Task: estimate the DFT (PBEsol) result for Ba2N2Br in No. 15 (-0.8% uniaxial strain along [100]).
Answer: lowest optical phonon at the zone centre (negative if imaginary) 62.91 cm⁻¹

Q: What does MACE-MPA-0 (machine-learned potential) give for Ca2SbBr in P4/mmm?
A: The volume is 31.1 Å³/atom.